crystal; space group; method; magnetization M [μ_B/atom]
Au1 F8 K2 Mn1; C2/m; r2SCAN+U+rVV10; 0.00